Calculated properties

When YNb2V4Sn6 [C222] is calculated with DFT-PBEsol (remark: doubtful: it includes the strain energy of another functional's geometry), the energy of formation is -0.31 eV/atom.

When HfN (Fm-3m) is measured, the formation enthalpy is -369.4 kJ/mol (NaCl type). When rock-salt hafnium mononitride is calculated with DFT-PBEsol, the energy of formation is -1.98 eV/atom.